formula, system, method, remark, difference in gas-referenced transition-state energy between the covered and clean surfaces (covered − clean) [eV]
the reaction CH3CH(CH3)OH* → CH3C(CH3)OH* + H* on Ru(0001) precovered with 1.3 dmpd per nm², "1.59 nm² cell, dmpd: 2,4-dimethylpentadienyl", RPBE//rev-vdW-DF2, the clean surface's cell may differ in width, 0.21
RhH(CO)4* dissociation to Rh(CO)4* + H* on CO/Rh(111) with 6.0 CO species/nm², simulation cell of 1.01 nm² in the surface plane, optB88-vdW//rev-vdW-DF2, "the same calculation in rev-vdW-DF2 missed its lab check on clean surfaces' barriers; the layer rearranges into a higher form than its reference, and a lower one may exist; the clean surface was searched harder than the layer; it binds differently on the clean surface; the clean surface's value is doubtful", 0.57
reaction Ir(EtCp)(cod)* → Ir(cyclo[C(CHCH3)CHCHCHCH])(cod)* + H* on Ir(211) precovered with 1.1 (EtCp) per nm², "1.82 nm² cell, cod: 1,5-cyclooctadiene", rev-vdW-DF2, "this method missed its lab check on clean surfaces' barriers; the layer rearranges into a higher form than its reference, and a lower one may exist; the search may have missed a lower arrangement of the layer; the clean surface was searched harder than the layer", 0.68